DFT results

* amorphous-phase InGaZnO4, O atom (bonded to 1 In, 1 Ga and 2 Zn; 2.84 Å from the defect) at an O vacancy (charge +2; the missing O was bonded to 1 In, 1 Ga and 2 Zn; nearest metals Ga at 2.0 Å, Zn at 2.1 Å, Zn at 2.2 Å, In at 2.4 Å and Ga at 3.5 Å): LAK on r2SCAN geometries (remark: such values missed their lab check; a learned potential made the glass) quadrupole coupling C_Q of ¹⁷O -2.86 MHz
* amorphous phase of In-Ga-Zn-O with 2:1:1 cation stoichiometry, O atom (bonded to 2 In and 1 Ga; 3.61 Å from the defect) at an O vacancy holding one H (charge +1; as H on metal; the missing O was bonded to 2 In and 1 Ga; nearest metals In at 2.1 Å, In at 2.4 Å, Zn at 2.6 Å, Ga at 2.7 Å and Zn at 3.1 Å): r²SCAN (remark: such values missed their lab check; a learned potential made the glass) quadrupole coupling C_Q of ¹⁷O 5.98 MHz, field-gradient asymmetry η 0.51
* non-crystalline In-Ga oxide of metal composition In:Ga = 1:2, O atom (bonded to 2 In and 2 Ga at 1.98 to 2.34 Å), quenched, defect-free, sample ID 2: LAK on r2SCAN geometries (remark: such values missed their lab check; a learned potential made the glass) quadrupole coupling C_Q of ¹⁷O -3.20 MHz
* amorphous phase of In-Ga-Zn-O with 1:3:2 cation stoichiometry, O atom (bonded to 3 Ga at 1.82 to 2.03 Å), quenched, defect-free, sample ID 7: r2SCAN with semicore states (remark: such values missed their lab check; a learned potential made the glass) quadrupole coupling C_Q of ¹⁷O 5.52 MHz
* amorphous phase of In-Ga-Zn-O with 10:1:1 cation stoichiometry, O atom (bonded to 3 In and 1 Zn; 3.79 Å from the defect) at an O vacancy holding two H (charge +2; as one H on metal and a hydroxyl; the missing O was bonded to 4 In; nearest metals In at 2.1 Å, In at 2.2 Å, In at 2.3 Å, In at 2.3 Å and In at 3.4 Å): LAK on r2SCAN geometries (remark: such values missed their lab check; a learned potential made the glass) quadrupole coupling C_Q of ¹⁷O -1.96 MHz
* amorphous phase of In-Ga-Zn-O with 4:1:1 cation stoichiometry, O atom (bonded to 1 In, 1 Ga and 2 Zn; 2.88 Å from the defect) at interstitial H (charge -1; as H on metal; nearest metals Zn at 1.7 Å, Ga at 1.7 Å, Zn at 2.3 Å, Zn at 2.7 Å and Ga at 3.1 Å): LAK on r2SCAN geometries (remark: such values missed their lab check; a learned potential made the glass; usually not the lowest form at this charge) quadrupole coupling C_Q of ¹⁷O 3.10 MHz